With r²SCAN, we obtain for Ca2Ge (Fm-3m) a G-modulus of 27 GPa and an elastic modulus (E) of 66 GPa.
Calculations on GaSc3N2 (No. 194) with r²SCAN yield a G-modulus of 101 GPa and an elastic modulus (E) of 244 GPa.
With r²SCAN+rVV10, we obtain for CuRhHf4 (No. 65) a G-modulus of 64 GPa and an elastic modulus (E) of 167 GPa.
With r²SCAN+rVV10, we obtain for GaCa6N5 (No. 193) a G-modulus of 36 GPa and an elastic modulus (E) of 93 GPa.
With r²SCAN+rVV10, we obtain for Sn2Ti5C3 (No. 166) a G-modulus of 118 GPa and an elastic modulus (E) of 285 GPa.
Calculations on zavaritskite (BiOF) with r²SCAN yield a G-modulus of 33 GPa and an elastic modulus (E) of 88 GPa.
Calculations on Cu5Al5Pb2 (Cmmm) with r²SCAN yield a G-modulus of 31 GPa and an elastic modulus (E) of 83 GPa.
Calculations on Zn2Tb3 (No. 139) with r²SCAN+rVV10 yield a G-modulus of 32 GPa and an elastic modulus (E) of 81 GPa.
With r²SCAN, we obtain for CuRh4 (No. 166) a G-modulus of 130 GPa and an elastic modulus (E) of 333 GPa.
With r²SCAN+rVV10, we obtain for TaTlS3 (No. 62) a G-modulus of 20 GPa and an elastic modulus (E) of 52 GPa.
With GGA-PBEsol, we obtain for NiAs-type VP (P63/mmc) a G-modulus of 111 GPa and an elastic modulus (E) of 279 GPa.
With r²SCAN, we obtain for CrHfB4 (No. 55) a G-modulus of 219 GPa and an elastic modulus (E) of 512 GPa.